PBEsol on r2SCAN+rVV10 geometries run on bulk layered hexagonal (P63/mmc) ZnO (remark: not checked against measurements) finished: total energy with respect to the bulk wurtzite structure (space group P63mc) = 122.7 meV per cation